When GaSiTa2 [#194] is calculated with rSCAN, the average DOS within approximately ±0.2 eV of the Fermi level is 0.538 states/eV per atom.

We ran TM on Cu2SnTe3 [#44] (+1.5% biaxial strain in the (010) plane, other dimensions held) and found that its average DOS within approximately ±0.2 eV of the Fermi level is 0.129 states/eV per atom.

We ran WC on InBi (indium bismuthide) [#187] (remark: doubtful: the k-mesh, or the interpolation on it, may be too coarse) and found that its average DOS within approximately ±0.2 eV of the Fermi level is 0.543 states/eV per atom.

We ran HISS+SOC on La3In2Ga [P-3m1] (-0.8% biaxial strain in the (11-20) plane) and found that its average DOS within approximately ±0.2 eV of the Fermi level is 0.323 states/eV per atom.

When A15 Mo3Sn [#223] is calculated with GGA-PBEsol, the average DOS within approximately ±0.2 eV of the Fermi level is 0.550 states/eV per atom, the Hill-averaged shear modulus G_H is 111.7 GPa, the polycrystalline Young's modulus (Hill) is 289.3 GPa, the elastic constant C11 is 428.1 GPa, the elastic constant C12 is 138.9 GPa and the elastic constant C44 is 93.89 GPa.

When NpBr4 [I41/amd] is calculated with PBEsol+SOC (remark: doubtful), the average DOS within approximately ±0.2 eV of the Fermi level is 0.990 states/eV per atom.

We ran GGA-PBEsol on Ca2RuSbO6 [C2/m] (on the lattice of Ca2RuBiO6) and found that its average DOS within approximately ±0.2 eV of the Fermi level is 0.353 states/eV per atom, its spin polarization near the Fermi level is -91.36 % and its max. atomic spin moment m_s is 0.782 μ_B.

When CoPt3GeSi3 [Pm] (-2.4% biaxial strain in the (010) plane, other dimensions held) is calculated with GGA-PBEsol, the average DOS within approximately ±0.2 eV of the Fermi level is 0.250 states/eV per atom, the energy difference ΔE with respect to the unstrained lattice is 23.64 meV/atom and the average in-plane stress (σ_xx + σ_yy)/2 (tensile > 0) is -11.62 GPa.

We ran PBEsol+SOC on Co4FeMn3 [#123] and found that its average DOS within approximately ±0.2 eV of the Fermi level is 0.770 states/eV per atom, its max. atomic spin moment m_s is 2.824 μ_B and its largest orbital moment magnitude on any atom is 0.059 μ_B.

When AlTa4W5 [P4/mmm] is calculated with WC, the average DOS within approximately ±0.2 eV of the Fermi level is 0.730 states/eV per atom.

When Bi4LiPt3Sr2 [#115] is calculated with r²SCAN, the average DOS within approximately ±0.2 eV of the Fermi level is 0.356 states/eV per atom.

When PdRuSb [#216] is calculated with MS1, the average DOS within approximately ±0.2 eV of the Fermi level is 0.487 states/eV per atom and the avg. Fermi velocity v_F is 6.293 10⁵ m/s.

When CuW9 [#65] is calculated with r²SCAN, the average DOS within approximately ±0.2 eV of the Fermi level is 0.445 states/eV per atom.

When Na3Zn [#225] is calculated with r²SCAN, the average DOS within approximately ±0.2 eV of the Fermi level is 0.429 states/eV per atom, the avg. Fermi velocity v_F is 8.225 10⁵ m/s, the Hill-averaged shear modulus G_H is 4.13 GPa, the polycrystalline Young's modulus (Hill) is 11.24 GPa, the elastic constant C11 is 14.63 GPa and the elastic constant C12 is 12.70 GPa.

When RhW5 [#123] (on the lattice of Cr5Rh) is calculated with optB86b-vdW, the average DOS within approximately ±0.2 eV of the Fermi level is 0.751 states/eV per atom.

We ran HSE on Mo4N4Zr [#87] and found that its average DOS within approximately ±0.2 eV of the Fermi level is 0.330 states/eV per atom.

We ran LAK on Ag2Mg3P2S [#123] (at 12 GPa) and found that its average DOS within approximately ±0.2 eV of the Fermi level is 0.360 states/eV per atom.

When Cu4IrNb [#216] is calculated with r2SCAN+rVV10, the average DOS within approximately ±0.2 eV of the Fermi level is 0.200 states/eV per atom.

When MoTaS4 [P-6m2] is calculated with LDA, the average DOS within approximately ±0.2 eV of the Fermi level is 0.405 states/eV per atom.

When Pt2NiSi3 [R3m] (-3% biaxial strain in the (11-20) plane) is calculated with r²SCAN, the average DOS within approximately ±0.2 eV of the Fermi level is 0.414 states/eV per atom, the energy difference ΔE with respect to the unstrained lattice is 15.18 meV/atom and the average in-plane stress (σ_xx + σ_yy)/2 (tensile > 0) is -5.140 GPa.

We ran HSE on Mg3HgAg2 [P4/mmm] and found that its average DOS within approximately ±0.2 eV of the Fermi level is 0.258 states/eV per atom.

When AlBaO6Ti2 [#8] is calculated with GGA-PBEsol, the average DOS within approximately ±0.2 eV of the Fermi level is 0.308 states/eV per atom, the spin polarization near the Fermi level is 75.97 % and the max. atomic spin moment m_s is 0.517 μ_B.

We ran optPBE-vdW on Nb5CuAl4 [P4/mmm] (+1.6% biaxial strain in the (110) plane) and found that its average DOS within approximately ±0.2 eV of the Fermi level is 0.600 states/eV per atom, its energy difference ΔE with respect to the unstrained lattice is 1.221 meV/atom and its average in-plane stress (σ_xx + σ_yy)/2 (tensile > 0) is 0.992 GPa.

As measured, Cu2Ge2U (ThCr2Si2 type, I4/mmm) has an ordered moment of 1.6 μB (for U). We ran rev-vdW-DF2 on Cu2Ge2U [#129] and found that its average DOS within approximately ±0.2 eV of the Fermi level is 1.436 states/eV per atom, its spin polarization near the Fermi level is 78.67 % and its max. atomic spin moment m_s is 2.112 μ_B.